Calculated properties

r²SCAN predicts that Ga2SeS (space group #160) has a calculated lowest direct bandgap of 1.505 eV.
LDA gives Ga2InAl2N5 (space group #160) (biaxial ε_∥ = -1%, (0001) plane) an atomic volume of 9 Å^3/atom.
PBE+D3(BJ) predicts that Sb4SSe2Te3 (space group #8) (biaxial ε_∥ = +1%, (001) plane) has a maximum distance from Se to its first-shell neighbors of 3.006 Å and a strain along the (001) plane normal of -0.768 %.
PBEsol gives KLiTa2O6 (space group R3) an atomic volume of 12 Å^3/atom.
GLLB-SC predicts that ZrPtS4 (space group #10) has an electron effective mass m* of 0.41 m_0.
MACE-MPA-0+D3(BJ) (machine-learned potential) predicts that MgGeN2 (space group R-3m) (+1% biaxial strain in the (0001) plane) has an E_strained − E_unstrained of 3.143 meV/atom and a mean biaxial stress (tension positive) of 5.113 GPa.
HSE06@PBE predicts that Sn2HfGeSi2N8 (space group #8) has a calculated band gap of 2.2 eV.
PBE predicts that a sheet of In2SeS (remark: doubtful) has an electron affinity of 4.7 eV.